Computed values

Task: estimate the r²SCAN+rVV10 result for AlN(10-10), with one NH2 on each top Al and one H on each top N, after adsorbing 6.5 HCl per nm² (0.93 nm² surface cell) (remark: from a provisional projection).
Answer: mean ICOHP per H-N bond, added H with 1 N neighbors -8.50 eV and ⟨ICOBI⟩(H–N), added H, CN_N = 1 0.80